Simulation summary

At the DFT (PBEsol) level, monoclinic SnZnO3 (space group C2/m, no. 12) shows a shortest Sn–X distance (X any atom) of 2.058 Å.
At the DFT (PBEsol) level, monoclinic SnCdO3 (space group Cm, no. 8) shows a shortest Sn–X distance (X any atom) of 1.993 Å.